Task: estimate the r2SCAN result for a trigonal Ba1 Mg2 N2(0001) slab (P-3m1).
Answer: ionization potential (IP) 1.7 eV

Task: estimate the r2SCAN result for a tetragonal Ba2 N2 Zn1(110) slab (I4/mmm).
Answer: ionization potential (IP) 2.7 eV

Task: estimate the r2SCAN result for an orthorhombic Al1 Cd1 Sb1 Se1(010) slab (Pmn2<sub>1</sub>).
Answer: ionization potential (IP) 4.9 eV

Task: estimate the r2SCAN result for the (111) surface of HgWO4 (C2/c).
Answer: ionization potential (IP) 7.7 eV

Task: estimate the r²SCAN+rVV10 result for an orthorhombic Hf1 Pb1 S3(001) slab (Pnma).
Answer: ionization potential (IP) 5.8 eV

Task: estimate the r²SCAN+rVV10 result for a rhombohedral Ca2 I6 Pb1(0001) slab (R-3m).
Answer: ionization potential (IP) 6.5 eV

Q: What does r²SCAN+rVV10 give for the (010) facet of stibioclaudetite (SbAsO<sub>3</sub>)?
A: The ionization potential (IP) is 6.1 eV.

Task: estimate the r²SCAN+rVV10 result for an orthorhombic Ge1 Mg2 Se4(100) slab (Pnma).
Answer: ionization potential (IP) 6.3 eV

Q: What does r2SCAN give for a monoclinic Ba2 Se4 Si1(10-1) slab (P2<sub>1</sub>/m)?
A: The ionization potential (IP) is 4.4 eV.

Task: estimate the r2SCAN result for the (001) surface of LaNbO4 (I41/a).
Answer: ionization potential (IP) 7.1 eV

Q: What does r²SCAN+rVV10 give for an orthorhombic lanthanum rhodium oxide(121) slab (Pnma)?
A: The ionization potential (IP) is 4.9 eV.

Q: What does r2SCAN give for the (100) surface of BaCu2SnSe4 (Ama2)?
A: The ionization potential (IP) is 3.8 eV.

Task: estimate the r²SCAN+rVV10 result for a monoclinic Mo2 O8 V1(001) slab (C2/m).
Answer: ionization potential (IP) 7.3 eV

Q: What does r²SCAN+rVV10 give for a tetragonal ordered Mg<sub>0.5</sub>Zn<sub>0.5</sub>Se(112) slab (P-4m2)?
A: The ionization potential (IP) is 6.2 eV.

Q: What does r2SCAN give for a tetragonal Cu2 Mg1 O4(001) slab (I4<sub>1</sub>/amd)?
A: The ionization potential (IP) is 5.8 eV.

Task: estimate the r2SCAN result for a rhombohedral Gd6 O12 W1(0001) slab (R-3).
Answer: ionization potential (IP) 5.8 eV

Task: estimate the r²SCAN+rVV10 result for a trigonal Mg4 O9 Sb2(11-22) slab (P-3c1).
Answer: ionization potential (IP) 5.5 eV

Q: What does r²SCAN+U+rVV10 give for a triclinic Cu1 Gd3 O6(1-10) slab (P-1)?
A: The ionization potential (IP) is 6.0 eV.

Q: What does r²SCAN+rVV10 give for the (001) surface of AgHg2AlS4 (I-42m)?
A: The ionization potential (IP) is 5.8 eV.

Q: What does r²SCAN+U give for the (100) surface of V2O3 (C2/c)?
A: The ionization potential (IP) is 4.3 eV.

Q: What does r²SCAN+rVV10 give for a monoclinic Ag1 Ca2 O6 Sb1(12-1) slab (P2<sub>1</sub>/m)?
A: The ionization potential (IP) is 6.8 eV.

Q: What does r2SCAN give for a monoclinic gallium sesquitelluride(010) slab (Cc)?
A: The ionization potential (IP) is 5.1 eV.

Task: estimate the r²SCAN+D4 result for a rhombohedral Ag2 F6 Pt1(0001) slab (R-3).
Answer: ionization potential (IP) 7.6 eV

Task: estimate the r2SCAN result for a β-NaCaAlF<sub>6</sub>(03-32) slab.
Answer: ionization potential (IP) 7.4 eV

Task: estimate the r2SCAN result for the (110) surface of Bi2WO6 (Aea2).
Answer: ionization potential (IP) 6.4 eV

Task: estimate the r²SCAN+U result for the (100) surface of Ni2SiO4 (Fd-3m).
Answer: ionization potential (IP) 6.8 eV

Task: estimate the r2SCAN result for a monoclinic Cd1 F5 Ga1(11-2) slab (C2/c).
Answer: ionization potential (IP) 9.3 eV

Q: What does r2SCAN give for the (110) surface of chalcopyrite ZnSiP2 (I-42d)?
A: The ionization potential (IP) is 5.8 eV.

Task: estimate the r2SCAN result for the (110) surface of Ga2SiSe (I-42d).
Answer: ionization potential (IP) 5.2 eV

Task: estimate the r2SCAN result for the (100) surface of ZrSiO4 (I41/amd).
Answer: ionization potential (IP) 7.7 eV

Task: estimate the r²SCAN+U+rVV10 result for a tetragonal Mo1 O4 Zr1(112) slab (I4<sub>1</sub>/amd).
Answer: ionization potential (IP) 6.3 eV

Q: What does r²SCAN+rVV10 give for the (100) surface of CuC6O4N6H4 (C2/m)?
A: The ionization potential (IP) is 8.0 eV.